Simulation summary

Formula & Space group & Case & Method & Closest oxygen–antimony distance, charge state 0 [Å] & Closest oxygen–antimony distance, charge state -2 [Å] \\
\hline
Bi3SbTe6 & R-3m & interstitial O, an ordered alloy & r2SCAN+rVV10 & 2.00 & 2.07 \\